First-principles data

PBEsol+D3(BJ) run on ZnTe [F-43m], -1.2% uniaxial strain along [001] finished: E(ε) − E(0) = 0.431 meV atom⁻¹, uniaxial stress (tension positive) = -0.424 GPa